Calculated properties

| compound | system | functional | remark | result |
|---|---|---|---|---|
| N out-diffusion at the Al-terminated γ-TiAl(110) surface | indices of the four-atom cell, the most weakly bound atom of an adsorbed layer of 4.4 N atoms/nm² (3 per cell), with the others left on the surface, from its most stable site 2.15 to 5 Å deep to that up to 2.15 Å deep | RPBE + harmonic transition-state theory on rescaled rev-vdW-DF2 geometries and vibrations | not checked against measurements; the shallow and deep sites lie at nearly one depth | log10 of the rate constant in s⁻¹ (200 °C) -8.6; log10 of the rate constant in s⁻¹ (300 °C) -4.8; log10 of the rate constant in s⁻¹ (400 °C) -2.1 |
| migration of atomic fluorine out toward the Al-terminated (001) face of θ-phase CuAl$_2$ | adsorbate density 5.5 F nm⁻² (4/cell), subsurface-to-surface path of the weakest-bound atom between its lowest-energy sites, initial depth up to 2.15 Å, remaining adsorbates on the surface | RPBE + harmonic transition-state theory on rescaled rev-vdW-DF2 geometries and vibrations | not checked against measurements; the saddle leads to a state with another adatom moved | log10 of the rate constant in s⁻¹ (200 °C) 8.7; log10 of the rate constant in s⁻¹ (300 °C) 9.5; log10 of the rate constant in s⁻¹ (400 °C) 10.0 |
| near-surface diffusion of atomic P into the Pd(111) slab | 1.7 P atoms/nm², from the lowest-energy site within 2.15 Å below the surface to the lowest-energy site at a depth of 2.15–4.3 Å | r²SCAN+rVV10 + harmonic transition-state theory on rescaled rev-vdW-DF2 geometries and vibrations | not checked against measurements | log10 of the rate constant in s⁻¹ (200 °C) -23.1; log10 of the rate constant in s⁻¹ (300 °C) -16.8; log10 of the rate constant in s⁻¹ (400 °C) -12.4 |
| outward diffusion of S at the stepped Rh(211) surface | 1.4 S atoms/nm², from its most stable site up to 2.15 Å deep to that on the surface | r²SCAN+rVV10 + harmonic transition-state theory on rescaled rev-vdW-DF2 geometries and vibrations | not checked against measurements; the slab may have a lower magnetic state; a host atom moved far off its site; rough, as the saddle is mainly a motion of other atoms; the saddle leads to a state with a displaced host atom | log10 of the rate constant in s⁻¹ (200 °C) 10.8; log10 of the rate constant in s⁻¹ (300 °C) 11.2; log10 of the rate constant in s⁻¹ (400 °C) 11.5 |
| inward migration of F at the ZrSi$_2$(021) surface with Si termination | axes c < a < b, 1.6 F atoms/nm², from the most stable surface site to the most stable site within 2.58 Å below the surface | rev-vdW-DF2 + harmonic transition-state theory | not checked against measurements | log10 of the rate constant in s⁻¹ (200 °C) -17.6; log10 of the rate constant in s⁻¹ (300 °C) -12.3; log10 of the rate constant in s⁻¹ (400 °C) -8.6 |
| outward diffusion of B at the ferromagnetic Ni(111) surface | B coverage 2.1 nm⁻², lowest-energy subsurface site (depth ≤ 2.15 Å) → lowest-energy adsorption site | r²SCAN+rVV10 + harmonic transition-state theory on rescaled rev-vdW-DF2 geometries and vibrations | not checked against measurements | log10 of the rate constant in s⁻¹ (200 °C) -2.1; log10 of the rate constant in s⁻¹ (300 °C) 0.6; log10 of the rate constant in s⁻¹ (400 °C) 2.5 |
| N out-diffusion at the Si-terminated C49-TiSi$_2$(021) surface | axes a < c < b, the most weakly bound atom of an adsorbed layer of 9.8 N atoms/nm² (8 per cell), with the others left on the surface, from its most stable site up to 2.37 Å deep to that on the surface | r²SCAN+rVV10 + harmonic transition-state theory on rescaled rev-vdW-DF2 geometries and vibrations | not checked against measurements; the real surface would probably be partly covered by its own adatoms; the layer reconstructs the surface, and other reconstructions may be lower; a whole plane shifted sideways, so it may depend on the slab's size; a lower route may have been missed; the highest saddle may be that of a move along the surface; rough, as the saddle is mainly a motion of other atoms | log10 of the rate constant in s⁻¹ (200 °C) 5.7; log10 of the rate constant in s⁻¹ (300 °C) 7.0; log10 of the rate constant in s⁻¹ (400 °C) 7.9 |
| outward diffusion of F at the Ru/Si-terminated CsCl-type RuSi(110) surface | 1.4 F atoms/nm², from its most stable site up to 2.15 Å deep to that on the surface | RPBE + harmonic transition-state theory on rescaled rev-vdW-DF2 geometries and vibrations | not checked against measurements; the shallow and deep sites lie at nearly one depth; a host atom moved far off its site; metastable, as a structure with a displaced host atom lies lower; rough, as the saddle is mainly a motion of other atoms; the saddle leads to a state with a displaced host atom | log10 of the rate constant in s⁻¹ (200 °C) 12.5; log10 of the rate constant in s⁻¹ (300 °C) 12.6; log10 of the rate constant in s⁻¹ (400 °C) 12.6 |
| amorphous Na$_2$Si$_2$O$_5$ network | reaction Na-O + NH3 → Na-NH2 + H-O of one molecule with one Na-O bond, at a single 2.2 Å bond chosen to give a low transition state and a low product, with the attacked Na bonded to 3 O and the departing O bonded to 1 Si and 2 Na at 87° and 145° to the bond | transition-state theory on r²SCAN+rVV10 | not checked against measurements; a learned potential made the glass; other bonds change too; the search is unsure in glasses with a metal; no tunnelling or back reaction | log10 of the rate constant in s⁻¹ (once the molecule is beside the bond, 400 °C) 6.4; log10 of the rate constant in s⁻¹ (once the molecule is beside the bond, 900 °C) 9.4 |
| amorphous GeSe$_2$ network | reaction Ge-Se + H2O → Ge-OH + H-Se of one molecule with one Ge-Se bond, for one representative 2.39 Å Ge–Se bond, attacked Ge coordinated by 4 Se, leaving Se by 2 Ge, Ge–Se–Ge angle 78° | transition-state theory on r²SCAN+rVV10 | not checked against measurements; a learned potential made the glass; may be several orders of magnitude too high; the highest of 2 saddles; no tunnelling or back reaction | log10 of the rate constant in s⁻¹ (once the molecule is beside the bond, 25 °C) -14.2; log10 of the rate per bond in s⁻¹ (in equilibrium with the gas at 1 bar, 25 °C) -14.4 |
| amorphous As$_2$Se$_3$ network | reaction As-As + HCl → As-Cl + H-As of one molecule with one As-As bond, typical single bond, r = 2.48 Å, attacked As (2 Se, 1 As), leaving As (2 Se, 1 As, at 97° and 102° to the bond) | transition-state theory on r²SCAN+rVV10 | not checked against measurements; a learned potential made the glass; may be several orders of magnitude too high; the attacked bond doesn't fully break; no tunnelling or back reaction | log10 of the rate constant in s⁻¹ (once the molecule is beside the bond, 25 °C) -8.4; log10 of the rate per bond in s⁻¹ (in equilibrium with the gas at 1 bar, 25 °C) -12.5 |
| outward diffusion of N at the ferromagnetic Co(0001) surface | adsorbate density 10.5 N nm⁻² (5/cell), subsurface-to-surface path of the weakest-bound atom between its lowest-energy sites, initial depth up to 2.15 Å, remaining adsorbates on the surface | BEEF-vdW + harmonic transition-state theory on rescaled rev-vdW-DF2 geometries and vibrations | not checked against measurements; metastable, as a structure with another adatom moved lies lower; a lower route may have been missed | log10 of the rate constant in s⁻¹ (200 °C) 2.7; log10 of the rate constant in s⁻¹ (300 °C) 4.5; log10 of the rate constant in s⁻¹ (400 °C) 5.7 |
| hydrogen diffusion toward the stepped Ru(10-15) surface from below | weakest-bound H, 9.9/nm² coverage (10 per cell), rest still adsorbed on the surface, transfer from the most stable site 0–2.15 Å deep up to the most stable surface site, no tunneling correction | BEEF-vdW + harmonic transition-state theory on rescaled rev-vdW-DF2 geometries and vibrations | not checked against measurements | log10 of the rate constant in s⁻¹ (200 °C) 8.8; log10 of the rate constant in s⁻¹ (300 °C) 9.5; log10 of the rate constant in s⁻¹ (400 °C) 10.1 |
| amorphous organosilica (SiCOH) with a quarter of its siloxane linkages replaced by Si-CH$_2$-Si (represented by Si$_{32}$C$_{16}$O$_{48}$H$_{32}$) | reaction Si-C + H2S → Si-SH + H-C of one molecule with one Si-C bond, a single 1.9 Å bond, picked for its low product energy, between the attacked Si (bound to 1 O, 3 C) and the leaving C (bound to 2 H, 2 Si, angles to the bond 108°, 109°, 117°) | transition-state theory on r²SCAN+rVV10 | not checked against measurements; the glass is a bond-switching model; may be several orders of magnitude too high; no tunnelling or back reaction | log10 of the rate constant in s⁻¹ (once the molecule is beside the bond, 25 °C) -30.5; log10 of the rate per bond in s⁻¹ (in equilibrium with the gas at 1 bar, 25 °C) -37.5 |
| N out-diffusion at the W(100) surface | 1.2 N nm⁻², initial state: lowest-energy site 2.15–4.3 Å deep, final state: lowest-energy site ≤ 2.15 Å deep | BEEF-vdW + harmonic transition-state theory on rescaled rev-vdW-DF2 geometries and vibrations | the same calculation in rev-vdW-DF2 missed its lab check | log10 of the rate constant in s⁻¹ (200 °C) 4.7; log10 of the rate constant in s⁻¹ (300 °C) 6.1; log10 of the rate constant in s⁻¹ (400 °C) 7.2 |
| diffusion of O toward the bulk at the Co/Si-terminated CoSi$_2$(110) surface | O coverage 4.9 nm⁻² (4 per cell), least strongly bound atom, lowest-energy adsorption site → lowest-energy subsurface site (depth ≤ 2.15 Å), others stay on the surface | rev-vdW-DF2 + harmonic transition-state theory | not checked against measurements | log10 of the rate constant in s⁻¹ (200 °C) -16.2; log10 of the rate constant in s⁻¹ (300 °C) -11.1; log10 of the rate constant in s⁻¹ (400 °C) -7.5 |